Computed values

AlN in the layered hexagonal phase constrained flat, with anion-site O at 12.5% and compensating cation vacancies at 4.17% of cation sites, Al46N42O6 supercell, cell shape and volume relaxed to zero stress
functional: r²SCAN
remark: the same calculation in HSE06 missed its lab check
calculated band gap (counting any defect levels): 4.06 eV

polar orthorhombic (Pca21) Hf0.5Zr0.5O2, epitaxially strained to the (001) plane of the polar phase at +1% biaxial strain, in its own lowest-energy orientation, single Hf16Zr16O64 SQS
functional: HSE06 on r2SCAN+rVV10 geometries
remark: not checked against measurements
calculated band gap: 5.69 eV

monoclinic ZrO2 (P21/c) alloyed with Si at 6.25% of the metal sites, zero stress, one Zr30Si2O64 special quasirandom structure (SQS)
functional: HSE06
remark: not checked against measurements
calculated band gap (counting any defect levels): 5.44 eV

wurtzite Al0.75Sc0.25N with 8.33% B on the cation sublattice, (0001) thin film under +1% biaxial strain, one quasirandom Al32Sc12B4N48 supercell
functional: HSE06 on r2SCAN+rVV10 geometries
remark: this method missed its lab check
calculated band gap (counting any defect levels): 3.28 eV

stack of MoS2, WS2 and WS2 (bottom to top) in AbA BcB CbC stacking, stacking written from the bottom layer up, anion sites capitalized, lattice mismatch fully accommodated by strain
functional: r2SCAN+rVV10
remark: not checked against measurements
calculated band gap: 1.02 eV

rs-MgO, biaxially strained (001) film, ε = +1%, space group I4/mmm
functional: HSE06 on r2SCAN+rVV10 geometries
remark: not checked against measurements
calculated band gap: 6.49 eV

SrTiO3 in the perovskite structure with 1 La and 1 Al substituting for Sr and Ti, respectively, per 4 f.u., (001) film, biaxial strain ε = -2%, minimum-energy configuration among those sampled, P2
functional: DD-PBE0 on r2SCAN+rVV10 geometries
remark: not checked against measurements; for one orientation of the dopants
calculated band gap: 3.63 eV

wurtzite Al0.75Sc0.25N with 8.33% Y on the cation sublattice, (0001) thin film under -3% biaxial strain, one quasirandom Al32Sc12Y4N48 supercell
functional: r²SCAN
remark: the same calculation in HSE06 missed its lab check
calculated band gap (counting any defect levels): 3.74 eV

Be-doped m-HfO2 (P21/c), 9.38 cat% Be, with 4.69% compensating O vacancies, zero stress, one Hf29Be3O61 special quasirandom structure (SQS)
functional: HSE06 on r2SCAN+rVV10 geometries
remark: not checked against measurements
calculated band gap (counting any defect levels): 5.23 eV

polar orthorhombic (space group No. 29) ZrO2 with Si on 3.12% of cation sites and uncompensated V_O on 3.12% of the O sublattice, unstressed, a single quasi-random Zr31SiO62 supercell, uniform P reversal in which polar and spacer layers trade places
functional: HSE06 on r2SCAN+rVV10 geometries
calculated band gap (at the transition state): 1.94 eV

SrTiO3 in the perovskite structure with 1 Y and 1 Al substituting for Sr and Ti, respectively, per 8 f.u., one SQS supercell relaxed to zero stress, P1 symmetry
functional: r2SCAN+rVV10
remark: not checked against measurements
calculated band gap: 2.52 eV

wurtzite GaN with 33.3% La on the cation sublattice, (0001) thin film under -3% biaxial strain, one quasirandom Ga32La16N48 supercell
functional: GGA-PBEsol
remark: the same calculation in HSE06 missed its lab check
calculated band gap (counting any defect levels): 1.21 eV

calcium-doped ZrO2 in the polar Pca2_1 phase, Ca on 3.12% of cation sites with compensating V_O on 1.56% of O sites, (001) film, -1% biaxial strain, Zr31CaO63 SQS cell, homogeneous polarization switching with polar and spacer layers interchanged
functional: HSE06 on r2SCAN+rVV10 geometries
calculated band gap (at the transition state): 5.28 eV

(Al, Ta) co-doped anatase TiO2 (1 Al_Ti + 1 Ta_Ti in 8 f.u.), lowest-energy arrangement identified, zero stress, space group P-42m
functional: r2SCAN+rVV10
remark: not checked against measurements
calculated band gap: 2.52 eV

Te-doped tetragonal HfO2 (P42/nmc) with 6.25% of the cation sites substituted, zero stress, one Hf30Te2O64 special quasirandom structure (SQS)
functional: HSE06 on r2SCAN+rVV10 geometries
remark: not checked against measurements; the tetragonal cell is distorted, and is tetragonal only on average
calculated band gap (counting any defect levels): 5.01 eV

wurtzite GaN with 8.33% Lu on the cation sublattice, (0001) thin film under 0% biaxial strain, one quasirandom Ga44Lu4N48 supercell
functional: GGA-PBEsol
remark: the same calculation in HSE06 missed its lab check
calculated band gap (counting any defect levels): 1.95 eV